Within transition-state theory on rev-vdW-DF2//r²SCAN+rVV10, the reaction CHO2* + H2O → HCOOH + OH* at a full inhibitor layer of HCOOH (bound by HCOOH + OH* → CHO2* + H2O; 4.1 per nm²) on amorphous SiO2 surface with an OH density of 4.1 nm⁻² (1.45 nm² supercell, gas pressure 10 Pa) (remark: r2SCAN+rVV10 missed its lab check on layers' densities and losses; one patch of a glass that a learned potential made; the loss may only thin the layer; the reference surface relaxed to a lower form; the slab has a lower form) is found to have a log10(r_net / s⁻¹) per site at 150 °C, competing reactions neglected of 1.1, a log10(r_net / s⁻¹) per site at 250 °C, competing reactions neglected of 0.9, a log10(r_net / s⁻¹) per site at 350 °C, competing reactions neglected of 0.8 and a log10(r_net / s⁻¹) per site at 450 °C, competing reactions neglected of 0.7.

Within transition-state theory on HSE06-D3(BJ)//r²SCAN+rVV10, the reaction Mo(cht)(CO)2* + H2 → Mo(cht)(CO)(H2)* + CO on a-Si3N4 surface terminated by NH2 (4.3 nm⁻²) and NH (4.3 nm⁻²), with Mo(cht)(CO)2 chemisorbed through loss of CO from Mo(cht)(CO)3 (1.16 nm² supercell, gas pressure 10 Pa) (remark: not checked against measurements; its edge-sharing tetrahedra may be unusually reactive; one patch of a glass that a learned potential made; the slab has a lower form; with estimated vibrations) is found to have a log10(r_net / s⁻¹) per site at 150 °C, competing reactions neglected of -20.3, a log10(r_net / s⁻¹) per site at 250 °C, competing reactions neglected of -15.7, a log10(r_net / s⁻¹) per site at 350 °C, competing reactions neglected of -12.6 and a log10(r_net / s⁻¹) per site at 450 °C, competing reactions neglected of -10.4.